monoclinic HfO2 [P2_1/c], (S_O + In_Hf) complex, charge +3, at a 4-fold site of O, C1 symmetry, atom: the defect's S, with 2 O, 1 In and 2 Hf as neighbours by r2SCAN -> on-site force constant along the stiffest axis (all other atoms fixed) 34.7 eV/Å², intermediate principal value of the onsite force-constant tensor Φii (all other atoms clamped) 29.3 eV/Å², smallest eigenvalue of the on-site force-constant matrix with all other atoms held fixed 12.6 eV/Å²